compound, symmetry, method, mean W-site bond distance (CN = 4) [angstrom]
Mg3WN4, C2/m, HSE06 hybrid DFT, 1.880